Calculated properties

orthorhombic CdZn2O3 (space group Imm2, no. 44) by r2SCAN+rVV10 -> energy of formation -1.49 eV/atom
MgZnSe2 (space group P-4m2) by r2SCAN+rVV10 -> bulk modulus 58 GPa